{"compound": "Zr₂Pt", "space_group": "Immm", "method": "GGA-PBEsol", "formation energy [eV per atom]": -0.73}
{"compound": "Cu₅Mg", "space_group": "R32", "method": "r²SCAN", "formation energy [eV per atom]": 0.00}
{"compound": "Cu₂CaSnSSe₃", "space_group": "Cm", "method": "MACE-MPA-0 (machine-learned potential)", "formation energy [eV per atom]": -0.67}
{"compound": "In4Al3NP6", "space_group": "R3m", "method": "GGA-PBEsol", "formation energy [eV per atom]": -0.22}
{"compound": "NbVAl6", "space_group": "P4/mmm", "method": "PET-MAD-S 1.6 (machine-learned potential)", "formation energy [eV per atom]": -0.40}
{"compound": "ordered Ga₀.₅Al₀.₅P", "space_group": "P2₁/m", "method": "GGA-PBEsol", "formation energy [eV per atom]": -0.29}
{"compound": "TaNb₂Hg₆In₃", "space_group": "Cmmm", "method": "LDA", "remark": "doubtful: it includes the strain energy of another functional's geometry", "formation energy [eV per atom]": 0.19}
{"compound": "ordered CsCl₀.₂I₀.₈", "space_group": "Immm", "method": "GGA-PBEsol", "formation energy [eV per atom]": -1.76}
{"compound": "AgZn₃InS₅", "space_group": "P1", "method": "GGA-PBEsol", "formation energy [eV per atom]": -0.66}
{"compound": "Mo₂IrNi", "space_group": "Pmmm", "method": "SCAN", "remark": "doubtful: it includes the strain energy of another functional's geometry", "formation energy [eV per atom]": -0.19}
{"compound": "Cu₃Sn₄", "space_group": "C2/m", "method": "r²SCAN", "formation energy [eV per atom]": 0.05}
{"compound": "HfWCu", "space_group": "P4/nmm", "method": "r²SCAN", "formation energy [eV per atom]": -0.10}